Calculated properties

crystal; symmetry; case; functional; remark; γ_surf [J m-2]; measured
face-centered cubic platinum; -; (110) facet, t_film = 9.7 Å; PBEsol; -; 2.29; Pt (Fm-3m): mean surface energy 2.28 J/m² (at the melting point)
α-tungsten carbide; -; (11-20) facet, t_film = 8.8 Å; PET-MAD-S 1.6 (machine-learned potential); -; 3.97; WC (P-6m2): mean surface energy 2.8 J/m²
Fe2PtPd; Pmmm; (110) surface, 4.3 Å film; PBEsol; -; 2.01; -
Rb2Pd3Se4; Fddd; (010) surface, 11.1 Å film; PET-OMAD-S (machine-learned potential); -; 0.69; -
Al5 Co1; P2/m; (001) facet, t_film = 13.0 Å; PBE; doubtful: it includes the strain energy of another functional's geometry; 0.94; -
hexagonal niobium disilicide; -; (0001) facet, t_film = 4.4 Å; PET-MAD-S 1.6 (machine-learned potential); -; 2.24; -
Fe6 Mn1; C2/m; (100) facet, t_film = 13.1 Å; PET-OMat-S (machine-learned potential); -; 2.79; -
α-beryllia; -; (10-10) facet, t_film = 7.0 Å; LDA; doubtful: it includes the strain energy of another functional's geometry; 1.69; -
monoclinic hafnia; -; (010) facet, t_film = 7.7 Å; r2SCAN; -; 2.89; -
Al3 Cu2; P-3m1; (10-11) facet, t_film = 8.8 Å; PBEsol+D3(BJ); doubtful: it includes the strain energy of another functional's geometry; 1.74; -
tungsten phosphide (WP); P63mc; (10-10) facet, t_film = 10.4 Å; MACE-MPA-0 (machine-learned potential); -; -0.06; -
TaTiC2; P4/mmm; (110) surface, 6.6 Å film; r2SCAN; doubtful: it includes the strain energy of another functional's geometry; 1.69; -
Mo2 N2 Sb1 Ta1; P4mm; (110) facet, t_film = 8.7 Å; PET-OMAD-S (machine-learned potential); -; 1.21; -
Co2 Mn1 P2 W1; Pmn21; (100) facet, t_film = 7.1 Å; PBEsol; -; 2.65; -
GeSiP2; Cm; (010) surface, 6.9 Å film; BLYP; doubtful: it includes the strain energy of another functional's geometry; 0.00; -
CaMgSi; P-6m2; (11-20) surface, 6.9 Å film; PET-MAD-S 1.6 (machine-learned potential); -; 1.07; -